## tetragonal Ba₃RuO₇ (0 0 1) surface [P4/mbm], outermost layer a half layer of O, subsurface BaRuO₂ and, on the other side, outermost layer a half layer of O, subsurface Ba₂O
DFT (r2SCAN) results
mean surface energy: 0.56 J/m²
mean tensile surface stress averaged over directions: 0.4 N/m